- CrMo₃WC₅ (Amm2), copper-for-chromium substitution (CuCr), 1-in-5 replacement: optPBE-vdW (remark: doubtful: it includes the strain energy of another functional's geometry) substitution energy E_sub 3.52 eV
- Ga₃CuIr₄ (I4/mmm), (100)-oriented surface, film thickness 8.5 Å: DFT-HSE06 computed electronic band gap 0.00 eV
- TiZrGe₂Te₂ (P4mm): DFT-PBEsol lattice parameter along the a axis 3.794 Å, lattice constant c 8.309 Å, density 7.489 g/cm3, average nearest-neighbor distance ⟨d_NN⟩ 2.793 Å, average distance between Ge and its 8 nearest neighbours 2.742 Å
- NpPd3 (Pm-3m): DFT-r2SCAN N(E) within ~0.4 eV of E_F 0.889 states/eV per atom, largest local spin magnetic moment μ_spin 3.622 Bohr magnetons [experiment: ordered moment = 2 μB (for Np, 4.2 K)]
- Au₂MnMg, film, in (110) orientation,, ca. 9 Å thick, outermost magnesium exchanged for aluminum: DFT-HSE06 N(E) within ~0.2 eV of E_F 0.281 states/eV per atom, spin polarization near the Fermi level -13.18 %, largest local spin magnetic moment μ_spin 4.609 Bohr magnetons
- KAs (P212121): DFT-PBEsol E_form -0.44 eV/atom [experiment: formation enthalpy = -102.9 kJ/mol (298 K)]
- HgCd₂MgTe₄ (I4̄2m), gallium-for-mercury substitution (GaHg), 1-in-4 replacement: DFT-PBEsol (remark: doubtful) computed largest gap near E_F 0.582 eV
- LuYO₃ (R3̄), strontium-for-yttrium substitution (SrY), 1-in-6 replacement: DD-r²SCANH computed largest gap near E_F 5.663 eV, computed E_LUMO − E_HOMO 0.837 eV, total magnetization of the cell 1 Bohr magnetons, largest local spin magnetic moment μ_spin 0.288 Bohr magnetons
- ordered InSe₀.₇₅S₀.₂₅ (Pm), 2D sheet, layer count 1: HSE06+D3 computed electronic band gap 2.42 eV
- Zn₃Mg₃Ni₄Sr₂ (Cmmm): r²SCAN-L N(E) within ~0.4 eV of E_F 0.521 states/eV per atom
- Ga₂Zn₂LaCa₂ (R3̄m), neutral zinc vacancy (VZn), 28-atom host supercell: DFT-r2SCAN N(E) within ~0.4 eV of E_F 0.560 states/eV per atom
- PbLa₃C (R3̄m), bismuth-for-lead substitution (BiPb), 1-in-7 replacement: DFT-HSE06 (remark: doubtful: it includes the strain energy of another functional's geometry) substitution energy E_sub -0.34 eV